Calculated properties

- the gas-phase dissociative electron attachment e⁻ + V(NEtMe) → V + NEtMe⁻: CCSD(T)//ωB97X-D3(BJ) (remark: not checked against measurements; a ground state's spin is unsure) thermochemical threshold energy at 0 K 2.35 eV
- polar dissociation of an isolated BBrI molecule to BBr⁺ and I⁻ by electron impact: ωB97M-V//ωB97X-D3(BJ) (remark: not checked against measurements) thermochemical threshold energy at 0 K 8.56 eV
- gas-phase dissociative electron attachment e⁻ + Mo(NtBu)2H → Mo(NtBu)H⁻ + NtBu: r2SCAN-D4//ωB97X-D3(BJ) (remark: not checked against measurements; a ground state's spin is unsure) thermochemical threshold energy at 0 K 4.17 eV
- reaction ClCN(g) + e⁻ → Cl⁺(g) + CN⁻(g) + e⁻, parent molecule: cyanogen chloride: r2SCAN-D4//ωB97X-D3(BJ) (remark: not checked against measurements) thermochemical threshold energy at 0 K 13.69 eV
- the gas-phase dissociative ionization e⁻ + ReOF4 → ReOF3 + F⁺ + 2 e⁻: ωB97M-V//ωB97X-D3(BJ) (remark: not checked against measurements) thermochemical threshold energy at 0 K 22.06 eV
- gas-phase ion-pair formation e⁻ + MgCp → Mg⁺ + Cp⁻ + e⁻: B2GP-PLYP-D3(BJ)//ωB97X-D3(BJ) (remark: not checked against measurements) thermochemical threshold energy at 0 K 7.70 eV
- gas-phase dissociative ionization e⁻ + Cu(NH2)(acac) → Cu(acac) + NH2⁺ + 2 e⁻, acac: acetylacetonato: B2GP-PLYP-D3(BJ)//ωB97X-D3(BJ) (remark: not checked against measurements; the double hybrid and the other functionals disagree) thermochemical threshold energy at 0 K 12.75 eV
- gas-phase dissociative electron attachment e⁻ + aniline → C6H6N⁻ (SMILES [NH]c1ccccc1) + H: B2GP-PLYP-D3(BJ)//ωB97X-D3(BJ) (remark: not checked against measurements) thermochemical threshold energy at 0 K 2.26 eV
- gas-phase ion-pair formation e⁻ + RhCp(CO)(NCMe) → Rh(CO)(NCMe)⁺ + Cp⁻ + e⁻, NCMe: acetonitrile: PBE0-D3(BJ)//ωB97X-D3(BJ) (remark: not checked against measurements; a ground state's spin is unsure) thermochemical threshold energy at 0 K 7.86 eV
- process e⁻ + BF2(NH2) → BF2 + NH2⁻ (dissociative attachment, gas phase): r2SCAN-D4//ωB97X-D3(BJ) (remark: not checked against measurements) thermochemical threshold energy at 0 K 5.00 eV
- electron-impact fragmentation of Mn(CO)5 gas into the anion Mn(CO)4⁻ and the cation CO⁺: PBE0-D3(BJ)//ωB97X-D3(BJ) (remark: not checked against measurements) thermochemical threshold energy at 0 K 13.66 eV
- gas-phase DEA reaction CCl2Br2 + e⁻ → CClBr2⁻ + Cl: CCSD(T)//ωB97X-D3(BJ) (remark: not checked against measurements) thermochemical threshold energy at 0 K 0.60 eV